DFT results

Cu2ZnSi0.5Ge0.5Te4 (space group No. 121), disordered solid solution | hybrid DFT (HSE06) | theoretical energy band gap 0.7 eV
C5H6N3NaO7 (space group No. 11) | r²SCAN+rVV10 | theoretical energy band gap 2.3 eV
Cu2CdSi0.875Ge0.125S4 (space group No. 31), disordered solid solution | hybrid DFT (HSE06) | theoretical energy band gap 2.2 eV
Hf3GeO8 (space group I-42m) | DFT (r2SCAN) | theoretical energy band gap 5.2 eV